Crystal, System, Method, Remark, Result
reaction 2 Co(EtCp)2(g) + 9/2 [Al(N(CH3)2)3]2(g) + 49/2 H2(g) → Co2Al9(s) + 27 CH3NCH2(g) + 28 CH4(g), -, ωB97M-V with measured sublimation enthalpies and rev-vdW-DF2's formation energy of the solid, this method missed its lab check, reaction enthalpy at 298 K 16.72 eV
gaseous HfMeCl2⁺, cation of: dichloro(methyl)hafnium, ωB97M-V//ωB97X-D3(BJ), -, lowest-energy spin multiplicity 1
vapor-phase Mo(PH3) splitting into one molybdenum atom and PH3, -, ωB97M-V//ωB97X-D3(BJ), "not checked against measurements; a species has a lower, rearranged form", BDE(0 K) 0.12 eV
monoclinic HfO2(-111) hydroxylated to 2.3 bridged and 2.3 terminal OH groups/nm², "surface O atom (bonded to 2 H and 2 Hf; donating an H bond to O; 0.5 Å below the adsorbate-free surface's top heavy atom) beside reacted SOCl2 (split into ClOS (on Hf and O) and Cl (on Hf)), at a coverage of 0.76/nm²", r2SCAN+rVV10, other products may be lower, shortest O-H bond distance 0.98 Å; longest O–H bond length 0.99 Å; shortest O-Hf bond distance 2.28 Å; longest O–Hf bond length 2.47 Å; donated H-bond length (H···O) 1.74 Å
rutile TiO2–GeO2 with (110) superlattice ordering, "1 and 1 cation planes in turn, stress-free, space group Pmmm, the ideal rutile cell's axes a ≤ b", PBEsol on r2SCAN+rVV10 geometries, not checked against measurements, average BEC of Ti along a 5.51 e; average Born effective charge of Ti along the b axis 5.51 e; mean Born effective charge Z*_cc of Ti 7.62 e; average BEC of Ge along a 4.66 e; average Born effective charge of Ge along the b axis 4.66 e; mean Born effective charge Z*_cc of Ge 4.45 e
gas-phase dissociative ionization e⁻ + AlH2Ph → AlHPh⁺ + H + 2 e⁻, -, CCSD(T)//ωB97X-D3(BJ), not checked against measurements, thermochemical threshold at 0 K 10.12 eV
oxygen vacancy near the a-Al2O3/a-InGaZn4O7 interface, "0.1 Å into the amorphous Al2O3 from interface 1, total charge +1, reaction: H in the O vacancy → the vacancy + H on a nearby anion", HISS, one path at one site in one model; not checked against measurements, "barrier for the forward reaction 1.75 eV; activation energy for the reverse reaction, E_a,r 1.08 eV; reaction energy 0.67 eV"
"native oxide of Co metal (wurtzite CoO(0001) model, 5.7 bridging OH groups per nm²)", "reaction Ru(tmm)(CO)3 → C7H5O3Ru* + H* (by C-H scission, and then H2O leaves to the gas; Ru(tmm)(CO)3 = tricarbonyl(trimethylenemethane)ruthenium) at a full inhibitor layer of acetylacetone (enol) (bound by Hacac + OH* → C5H7O2* + H2O; 2.8 per nm²), 1.40 nm² surface unit cell, gas-phase pressure of 10 Pa", transition-state theory on r2SCAN+rVV10, not checked against measurements; with estimated vibrations, "log10 of the net turnover frequency in s⁻¹ at 150 °C, neglecting competing reactions -26.3; log10 of the net turnover frequency in s⁻¹ at 250 °C, neglecting competing reactions -20.7; log10 of the net turnover frequency in s⁻¹ at 350 °C, neglecting competing reactions -16.9"